cubic Y3AlC (Pm-3m) by r2SCAN+rVV10 => mass density 4.38 g cm⁻³, energy above the lowest-energy combination of other phases -92 meV atom⁻¹, cohesive energy Ec 5.44 eV per atom, electronic density of states at the Fermi level N(EF) 0.09 per eV per atom